Ca substituting for Ag (site 1 of 2) in Ag2Cu3Se4 (P-43m) (1 in 8) was studied in MACE-MPA-0 (machine-learned potential), where its ΔE_sub equals -2.45 eV.